[r2SCAN+rVV10] initially bare InP(110), after adsorbing 4.1 O per nm², 1.47 nm² cell (remark: a rebuilt layer, which a real surface needn't reach; from a provisional projection): average ICOHP per O–In bond, added O bound to 1 In and 1 P = -3.20 eV, mean O-In bond order ICOBI for added O bonded to 1 In and 1 P = 0.43, avg. O–P ICOHP, added O bonded to 1 In and 1 P = -12.29 eV, mean O-P bond order ICOBI for added O bonded to 1 In and 1 P = 1.03